First-principles data

* Ir3CoSb4P4 (P1): PET-OMat-S+D3(BJ) (machine-learned potential) cell volume per atom 17.8 Å³ per atom
* CuYSrSe3 (P21/m): HSE06 cell parameter a 8.537 Å, b lattice parameter 4.082 Å, length of lattice vector c 9.032 Å, crystal density 5.183 g/cm3, average distance from each atom to its closest neighbor 2.722 Å, β angle of the conventional unit cell 103.8 degrees
* NiZr2Si3 (Fmmm), neutral Zr-site vacancy (V_{Zr}) (next to 2 Ni and 10 Si), 24-atom cell, from the pure elements: r2SCAN+rVV10 E_form 4.11 eV
* Ni3Pt4Co2 (C2/m), (001) slab, 12.8 Å film: HISS computed VBM–CBM gap 0.00 eV
* AlInAsSb (Pmn21), (100) slab, 10.8 Å film: r²SCAN IP 5.21 eV
* AlCu2Ti (P2/m), neutral Al on the Cu site (Al_{Cu}) (next to 4 Al, 6 Cu and 2 Ti), 36-atom cell: LDA near-Fermi-level density of states (DOS, window half-width ≈ 0.4 eV) 0.812 states/eV per atom
* In4Ga4P7As (Cm), Cd substituting for In (site 1 of 4), 1 in 12: r2SCAN+rVV10 energy of substitution 1.12 eV
* Al2Fe8Si (C2/m), (001) slab, 10.6 Å film: N12 (remark: doubtful: it includes the strain energy of another functional's geometry) surface energy per unit area 2.97 J m⁻²